r²SCAN gives orthorhombic MgCu5Au7 (Imm2) an unscreened Drude plasma energy of 6.36 eV, a lowest principal unscreened plasma frequency of 6.23 eV, a −ε_1/ε_2 at 633 nm of 1.4, a percentage of solar radiation absorbed by an opaque slab of 23 %, a visible light transmission (VLT) through a 10 nm film of 38 % and a width of the hyperbolic region of 0.00 eV.
r²SCAN+rVV10 gives HgZnTe2 (Pmn21) a B/G of 2.57, a compressional wave velocity of 3.21 km s⁻¹, a shear-wave speed c_s of 1.62 km s⁻¹, a mean acoustic wave velocity of 1.82 km s⁻¹, a Θ_D of 172 K and a glass limit of κ_lat of 0.36 W/m-K.
r²SCAN gives L21 TbCu2In an interband ε_2 at 3 eV of 13 and an interband ε_2 at 5 eV of 9.3.
r²SCAN predicts that orthorhombic Sc6Au5Zn (Cmmm) has a perceptual lightness L* of 67, an a* (CIELAB colour) of 9, a b* value of 7 and a C*_ab of 11.
r²SCAN+rVV10 gives tetragonal Pr2BiN (P4/nmm) an absorption cross section per unit volume of a small sphere in water from 400 to 700 nm of 10 μm²/μm³ and an absorption cross section per unit volume of a small sphere in water from 700 to 1350 nm of 4.2 μm²/μm³.
r²SCAN gives orthorhombic BaSr2Ge4 (Immm) a modulus of elasticity in shear of 30.7 GPa, a Young's modulus of 74.3 GPa, a Poisson's ratio ν of 0.21, a crystal density of 5.04 g/cm³, a bulk modulus of 42.6 GPa and a universal anisotropy factor A_U of 0.18.
r²SCAN+rVV10 shifted to the HSE06 gap predicts that orthorhombic Cs2RbInBi2 (Ibam) has a refractive index n along [100] at λ = 589 nm of 2.92, a refractive index along the b axis at 589 nm of 2.88 and a n_c(589 nm) of 3.50.
r²SCAN predicts that orthorhombic CuSi (Pnma) has an absorption cross section per unit volume of a small sphere in water from 400 to 700 nm of 7.5 μm²/μm³ and an absorption cross section per unit volume of a small sphere in water from 700 to 1350 nm of 3.1 μm²/μm³.
r²SCAN predicts that orthorhombic RuAl6 (Cmcm) has a perceptual lightness L* of 82, an a* (CIELAB colour) of -1, a b* value of 0.00 and a C*_ab of 1.
r²SCAN+rVV10 predicts that monoclinic LiSbAt4 (C2/m) has an in-plane electron mass of 0.19 mₑ, an electron effective mass for density of states calculations of 0.24 mₑ, a N_c at 300 K of 3e+18 per cm³, an energy distance from the lowest conduction band to the next of 0.64 eV, a hole mass of 0.75 mₑ and an in-plane m_h* of 0.69 mₑ.
r²SCAN predicts that rhombohedral Pd12Cu6In (R-3) has an electric field gradient V_zz at Cu of 0.71 ×10²¹ V/m², a quadrupole asymmetry parameter for copper of 0.77, an absolute value of the nuclear quadrupole coupling constant of copper of 3.77 MHz, a Cu NQR frequency ν_NQR (highest line) of 2.06 MHz, an electric field gradient V_zz at In of -0.34 ×10²¹ V/m² and a quadrupole asymmetry parameter for indium of 0.00.
r²SCAN+U gives monoclinic SrFeF5 (C2/c) a stiffness coefficient c44 of 35.2 GPa, a stiffness coefficient c55 of 48.7 GPa, a stiffness coefficient c66 of 15.5 GPa, a stiffness coefficient c15 of 50.7 GPa, a stiffness coefficient c25 of -17.6 GPa and a stiffness coefficient c35 of -22.5 GPa.